{"compound": "alpha-cristobalite SiO2 (101) surface carrying 4.9 × 10¹⁴ single silanols/cm²", "system": "band of the C-C stretch of CH3 bonded to C (mixed with the rock of CH3 bonded to C; antisymmetric N-C stretch of CH2 bonded to C and N; the 3rd highest in wavenumber of 3 such; one mode per cell) at the reacting site after the step O-H* + SiMe3(NEt2) → O-SiMe2(NEt2)* + CH4, 1.6 nm² cell", "method": "DFT-PBEsol", "remark": "the product may have lower forms", "avg. bond length (stretching bonds) [Å]": 1.519}